Computed values

| compound | space group | case | functional | remark | result |
|---|---|---|---|---|---|
| a-In–Ga–Zn–O with cation ratio In:Ga:Zn = 1:1:2 | - | Zn atom (with a share of the trapped electrons; neighbours O at 1.97, 2.03 and 2.08 Å; nearest metal Zn at 2.42 Å; 1.64 Å from the defect) at an O vacancy with one H 2.4 Å away (charge -1; as H on metal; the missing O was bonded to 1 In, 1 Ga and 2 Zn; the metals nearest to the vacant site are Zn at 1.5 Å, Zn at 1.6 Å, In at 2.0 Å, Ga at 3.0 Å and Ga at 3.6 Å) | r2SCAN ΔSCF | not checked against measurements; a learned potential made the glass; it may ionize in a larger cell; metals trap two of the electrons, and in HSE06 such forms are almost never as stable as charge +1; includes a lasting rearrangement of the glass; without the cell's charged background, about 0.2 eV higher per unit of positive charge | Zn 2p core-level shift (CLS) from the mean Zn binding energy in the pristine film -0.36 eV |
| a-InGaZnO4 at a low density of 4.75 g/cm³ | - | Zn atom (neighbours O at 1.93, 2.01 and 2.08 Å; H at 1.58 Å; nearest metal Zn at 3.07 Å; 1.58 Å from the defect) at two interstitial H from a split H2 (charge 0; as one H on metal and a hydroxyl; the metals nearest to either H are Zn at 1.6 Å, Ga at 2.5 Å, Zn at 2.5 Å, Ga at 3.2 Å and In at 3.7 Å) | r2SCAN ΔSCF | not checked against measurements; a learned potential made the glass | Zn 2p core-level shift (CLS) from the mean Zn binding energy in the pristine film -0.45 eV |
| amorphous In-Zn oxide (In:Zn = 1:5) | - | Zn atom (neighbours O at 1.89 and 1.89 Å; H at 1.60 Å; nearest metal Zn at 2.81 Å; 1.6 Å from the defect) at an O vacancy holding two H (charge 0; as two H on metals; the missing O was bonded to 2 In and 2 Zn; nearest metals Zn at 1.9 Å, In at 2.2 Å, In at 2.5 Å, Zn at 2.7 Å and Zn at 3.6 Å) | HSE06 ΔSCF on r2SCAN geometries | not checked against measurements; a learned potential made the glass | Zn 2p core-level shift (CLS) from the mean Zn binding energy in the pristine film 0.99 eV |
| a-Ga-Zn-O (cation ratio Ga:Zn = 2:1) | - | Zn atom (with a share of the trapped electrons; neighbours O at 2.06, 2.09 and 2.10 Å; nearest metal Ga at 2.41 Å; 1.31 Å from the defect) at an O vacancy (charge 0; the missing O was bonded to 2 Ga and 1 Zn; nearest metals Zn at 1.3 Å, Ga at 1.6 Å, Ga at 2.8 Å, Ga at 3.2 Å and Ga at 3.5 Å) | LAK ΔSCF on r2SCAN geometries | not checked against measurements; a learned potential made the glass; includes a lasting rearrangement of the glass | Zn 2p core-level shift (CLS) from the mean Zn binding energy in the pristine film 0.66 eV |
| a-In–Ga–Zn–O with cation ratio In:Ga:Zn = 1:2:1 | - | Zn atom (neighbours O at 1.94, 1.95, 1.96 and 2.06 Å; nearest metal Ga at 2.98 Å), defect-free, melt-quenched sample 7 | LAK ΔSCF on r2SCAN geometries | not checked against measurements; a learned potential made the glass | Zn 2p core-level shift (CLS) from the mean Zn binding energy in the pristine film -0.12 eV |
| a-In-Zn-O (cation ratio In:Zn = 2:1) | - | Zn atom (neighbours O at 1.94, 1.97, 1.98 and 2.05 Å; nearest metal Zn at 2.49 Å; 3.64 Å from the defect) at interstitial H (charge +1; as a hydroxyl; nearest metals In at 2.6 Å, In at 2.7 Å, In at 2.7 Å, Zn at 2.8 Å and In at 2.9 Å) | HSE06 ΔSCF on r2SCAN geometries | not checked against measurements; a learned potential made the glass; includes a lasting rearrangement of the glass; without the cell's charged background, about 0.2 eV higher per unit of positive charge | Zn 2p core-level shift (CLS) from the mean Zn binding energy in the pristine film 0.48 eV |
| zinc-blende ZnS | - | point defect V_Zn, charge -2, atom: Zn with 4 S at 2.26 to 2.37 Å, 3.7 Å from the defect | PBEsol ΔSCF on r2SCAN geometries | such values missed their lab check, which had only other elements | Zn 2p core-level shift relative to the perfect crystal -0.87 eV |
| a-In–Ga–Zn–O with cation ratio In:Ga:Zn = 1:1:4 | - | Zn atom (neighbours O at 1.94, 1.98 and 2.14 Å; H at 1.62 Å; nearest metal Zn at 2.93 Å; 1.62 Å from the defect) at an O vacancy holding one H (charge -1; as H on metal; the missing O was bonded to 1 Ga and 2 Zn; nearest metals Ga at 1.6 Å, Zn at 1.7 Å, Zn at 2.3 Å, Zn at 3.1 Å and Zn at 3.2 Å) | LAK ΔSCF on r2SCAN geometries | not checked against measurements; a learned potential made the glass; metals trap two of the electrons, and in HSE06 such forms are almost never as stable as charge +1; without the cell's charged background, about 0.2 eV higher per unit of positive charge | Zn 2p core-level shift (CLS) from the mean Zn binding energy in the pristine film 0.15 eV |
| Al2O3 on InGaZnO4 (both amorphous) | - | Zn atom (bonded to 4 O at 1.92 to 2.08 Å; 3.3 Å from the defect's centre; 1.7 Å into the amorphous InGaZnO4 from the interface) at an O vacancy with added 2 H (charge +4; 1.9 Å into the amorphous InGaZnO4 from the interface) in a stack | r2SCAN ΔSCF on HSE06 geometries | atoms' shifts narrowly missed their lab check; one small model of the interface; includes a wider rearrangement of the stack; atoms move off their sites; the passivant doesn't stay bonded at the defect | Zn 2p CLS vs. mean BE inside defect-free a-InGaZnO4 0.98 eV |
| amorphous In-Ga-Zn oxide (In:Ga:Zn = 3:2:1) | - | Zn atom (neighbours O at 1.92, 1.92, 2.03 and 2.23 Å; nearest metal In at 3.08 Å; 2.61 Å from the defect) at an O vacancy (charge +2; the missing O was bonded to 1 In, 1 Ga and 2 Zn; nearest metals In at 2.2 Å, Zn at 2.3 Å, Ga at 2.5 Å, Zn at 2.6 Å and In at 3.6 Å) | HSE06 ΔSCF on r2SCAN geometries | not checked against measurements; a learned potential made the glass; includes a lasting rearrangement of the glass; without the cell's charged background, about 0.2 eV higher per unit of positive charge | Zn 2p core-level shift (CLS) from the mean Zn binding energy in the pristine film 0.63 eV |
| amorphous In-Zn oxide (In:Zn = 1:2) | - | nearest metal to an H on metal at an O vacancy holding one H (charge -1; with two electrons trapped on metals) | HSE06 ΔSCF on r2SCAN geometries | not checked against measurements; a learned potential made the glass; without the cell's charged background, about 0.2 eV higher per unit of positive charge; most sites may ionize in a larger cell; some sites include a lasting rearrangement of the glass; most sites are probably less stable than at charge +1 | mean Zn 2p core-level binding-energy shift over 23 Zn sites (relative to the Zn mean in the defect-free film) 0.10 eV; minimum Zn 2p core-level shift (CLS) across 23 Zn sites, referenced to the mean Zn binding energy in the defect-free film -0.37 eV; Zn 2p chemical shift with respect to the average Zn 2p binding energy in the defect-free film, highest of 23 sites where that atom is zinc 0.48 eV; Zn 2p core-level binding energy shift relative to the Zn average in the defect-free film, averaged over the 17 sites bonded to 3 O and 1 H 0.16 eV; Zn 2p core-level binding energy shift relative to the Zn average in the defect-free film, averaged over the 6 sites bonded to 4 O and 1 H -0.07 eV |
| CuAu-I ordered InGaAs2 | P-4m2 | Si_In-Zn_Ga associate, In and Ga in alternate (001) planes (the real alloy is mostly random), charge 0, atom: Zn with 4 As at 2.46 to 2.54 Å, part of the defect | r2SCAN ΔSCF | such values missed their lab check, which had only other elements; one k-point can split like atoms by about 0.3 eV | Zn 2p core-level binding energy shift relative to substitutional Zn on the Ga site in charge state -1 0.27 eV; initial-state component of the Zn 2p XPS chemical shift, referenced to zinc substituting for gallium in the -1 charge state 0.25 eV; final-state relaxation contribution to the Zn 2p BE shift (reference: Zn on the Ga sublattice at charge -1) 0.02 eV |
| a-In-Zn-O (cation ratio In:Zn = 1:3) | - | Zn atom (neighbours O at 1.86, 1.93, 2.01 and 2.48 Å; nearest metal Zn at 2.79 Å), defect-free, melt-quenched sample 7 | HSE06 ΔSCF on r2SCAN geometries | not checked against measurements; a learned potential made the glass | Zn 2p core-level shift (CLS) from the mean Zn binding energy in the pristine film 0.64 eV |
| a-Ga-Zn-O (cation ratio Ga:Zn = 1:1) | - | Zn atom (neighbours O at 1.98, 1.98, 2.00, 2.15 and 2.25 Å; nearest metal Zn at 2.77 Å), defect-free, melt-quenched sample 4 | HSE06 ΔSCF on r2SCAN geometries | not checked against measurements; a learned potential made the glass | Zn 2p core-level shift (CLS) from the mean Zn binding energy in the pristine film -0.28 eV |
| a-In-Zn-O (cation ratio In:Zn = 5:1) | - | nearest metal to an H on metal at an O vacancy holding one H (charge +1) | LAK ΔSCF on r2SCAN geometries | not checked against measurements; a learned potential made the glass; without the cell's charged background, about 0.2 eV higher per unit of positive charge; some sites include a lasting rearrangement of the glass | minimum Zn 2p core-level shift (CLS) across 7 Zn sites, referenced to the mean Zn binding energy in the defect-free film 0.31 eV; Zn 2p chemical shift with respect to the average Zn 2p binding energy in the defect-free film, highest of 7 sites where that atom is zinc 0.55 eV |
| a-In–Ga–Zn–O with cation ratio In:Ga:Zn = 3:1:1 | - | Zn atom (neighbours O at 1.99, 2.01 and 2.04 Å; H at 1.63 Å; nearest metal Zn at 3.16 Å; 1.63 Å from the defect) at interstitial H (charge -1; as H on metal; nearest metals Zn at 1.6 Å, In at 2.3 Å, In at 2.6 Å, Zn at 3.7 Å and Ga at 3.7 Å) | r2SCAN ΔSCF | not checked against measurements; a learned potential made the glass; usually not the lowest form at this charge; includes a lasting rearrangement of the glass; without the cell's charged background, about 0.2 eV higher per unit of positive charge | Zn 2p core-level shift (CLS) from the mean Zn binding energy in the pristine film 0.01 eV |
| a-In–Ga–Zn–O with cation ratio In:Ga:Zn = 2:1:1 | - | Zn atom (neighbours O at 1.94, 2.05, 2.16 and 2.19 Å; H at 1.66 Å; nearest metal In at 3.09 Å; 1.66 Å from the defect) at an O vacancy holding one H (charge -1; as H on metal; the missing O was bonded to 1 In, 1 Ga and 1 Zn; nearest metals Ga at 1.5 Å, In at 1.8 Å, Zn at 2.1 Å, In at 3.6 Å and In at 3.6 Å) | r2SCAN ΔSCF | not checked against measurements; a learned potential made the glass; it may ionize in a larger cell; metals trap two of the electrons, and in HSE06 such forms are almost never as stable as charge +1; without the cell's charged background, about 0.2 eV higher per unit of positive charge | Zn 2p core-level shift (CLS) from the mean Zn binding energy in the pristine film -0.17 eV |